We ran r2SCAN+rVV10 on the reaction Te (adatom) + Si (top layer) → Te (top layer) + Si (adatom) (incorporation of an adatom) on clean Si(001)-(2×1) under +3.0% biaxial strain (cell cross-section 2.51 nm² parallel to the surface) (remark: includes a rearrangement of the surface) and found that its average Te–host bond length for Te in the top layer is 2.68 Å.